Computed values

With r2SCAN ΔSCF, we obtain for an O atom (neighbours Zn at 1.96 Å (which has 4 O), Zn at 2.02 Å (4 O), Zn at 2.09 Å (4 O), In at 2.20 Å (6 O)) in amorphous InGaZnO4 generated with a cooling rate of 3 K/ps (defect-free, quenched sample 7) (remark: not checked against measurements; a learned potential made the glass) an O 1s binding energy relative to the average for oxygen in the defect-free film of -0.10 eV.